amorphous indium gallium zinc oxide with an atomic ratio of In:Ga:Zn = 10:1:1, In atom (bonded to 5 O at 2.07 to 2.27 Å), no defects, quench #6; r²SCAN with semicore states (remark: such values missed their lab check, which had only other elements; a learned potential made the glass; the sign means little, as η is near 1); QCC C_Q for In-115 -94 MHz
amorphous indium gallium zinc oxide with an atomic ratio of In:Ga:Zn = 5:1:3, In atom (with a share of the trapped electrons; neighbours O at 2.16, 2.17 and 2.57 Å; H at 1.74 Å; nearest metal In at 2.76 Å; 1.53 Å from the defect) at an O vacancy with one H 2.4 Å away (charge -1; as H on metal; the missing O was bonded to 2 In, 1 Ga and 1 Zn; the metals nearest to the vacant site are In at 1.5 Å, In at 1.8 Å, Zn at 2.6 Å, Ga at 2.9 Å and Zn at 3.7 Å); HSE06 on r²SCAN geometries (remark: such values missed their lab check, which had only other elements; a learned potential made the glass; it may ionize in a larger cell; metals trap two of the electrons, and in HSE06 such forms are almost never as stable as charge +1); QCC C_Q for In-115 -400 MHz; quadrupolar asymmetry 0.60